With r2SCAN, we obtain for Ba4Y2ScSbSe10 (Cm) a mean distance from the Sb site to its 5 nearest neighbours of 2.822 Å.
With PBE, we obtain for monoclinic BaSrPd4Sb4 (C2/m) a mean distance from the Sb site to its 5 nearest neighbours of 2.774 Å.